{"formula": "tetragonal lanthanum manganese iridium silicide (La2MnIr3Si4)", "sg": "P-4m2, #115", "case": "neutral antisite manganese on the lanthanum sublattice, 30 atoms/cell", "xc": "HISS", "average DOS within approximately ±0.4 eV of the Fermi level [states/eV per atom]": 0.398, "spin polarisation in the vicinity of the Fermi level [%]": 0.75, "total magnetization of the cell [μB]": 16.16, "max. atomic spin moment ms [μB]": 4.524}
{"formula": "orthorhombic intermetallic YMn8Fe4", "sg": "Immm, #71", "xc": "DFT-r2SCAN", "remark": "doubtful", "average DOS within approximately ±0.4 eV of the Fermi level [states/eV per atom]": 0.746, "spin polarisation in the vicinity of the Fermi level [%]": -6.10, "max. atomic spin moment ms [μB]": 3.752}